Computed values

tetragonal ZnSnAs2 (110) on tetragonal InGaP2 (100) [zincblende (110)] was studied in HSE06 (remark: not checked against measurements), where its valence band lineup (ZnSnAs2 measured from InGaP2) equals 0.47 eV and its conduction band lineup (ZnSnAs2 measured from InGaP2) equals -0.67 eV.